DFT results

* fluorine substituting for oxygen in amorphous InGaZnO4 generated with a cooling rate of 270 K/ps, O site originally coordinated by two Ga at 1.90 and 2.04 Å and two In at 2.12 and 2.30 Å: HISS (remark: a learned potential made the glass; not checked against measurements; one site in one model; includes a lasting rearrangement of the glass) Fermi level, counted upwards from the conduction band minimum, at which the ion takes two electrons and parts into a neutral O vacancy and a distant ion (charge +1) 0.58 eV